With DFT (PBE), we obtain for Nb2WVO8 in C2/m (under biaxial strain of -0.8% in the (100) plane) (remark: not the ground state) a maximum first-shell bond length around oxygen of 2.070 angstrom and an out-of-plane strain ε⊥ for the (100) orientation of 0.935 %.

With DFT (PBE), we obtain for SiO2 in Pna2_1 (+1.5% uniaxial strain parallel to [001]) a maximum first-shell bond length around oxygen of 1.626 angstrom and an average lateral strain of -0.072 %.

Calculations on SrPbZr2O6 in Pmm2 (+0.5% uniaxial strain parallel to [010]) with DFT (PBEsol) yield a maximum first-shell bond length around oxygen of 2.223 angstrom and an average lateral strain of -0.139 %.

With DFT (PBEsol), we obtain for CuSeO4 in Cmcm (+1.5% uniaxial strain parallel to [100]) a maximum first-shell bond length around oxygen of 1.703 angstrom and an average lateral strain of -0.584 %.

With DFT (PBEsol), we obtain for ScPb2NbO6 in Pmm2 (under biaxial strain of -3% in the (010) plane) a maximum first-shell bond length around oxygen of 2.170 angstrom and an out-of-plane strain ε⊥ for the (010) orientation of 2.142 %.

With DFT (PBE), we obtain for GeHf2O6 in C2 (under biaxial strain of +3.6% in the (100) plane) a maximum first-shell bond length around oxygen of 1.962 angstrom and an out-of-plane strain ε⊥ for the (100) orientation of -0.749 %.

With DFT (PBEsol), we obtain for TiRuO4 in Pmn2_1 (-2.25% uniaxial strain parallel to [001]) a maximum first-shell bond length around oxygen of 1.978 angstrom and an average lateral strain of 0.920 %.

With DFT (PBE), we obtain for NbO2 in Pbca a maximum first-shell bond length around oxygen of 2.209 angstrom.